With PBEsol, we obtain for diffusion of B along the (10-12)[1-210] symmetric tilt GB in hcp Ru (remark: the same calculation in r2SCAN missed its lab check) a segregation energy from its most stable site in bulk Ru (negative if bound) of -1.01 eV.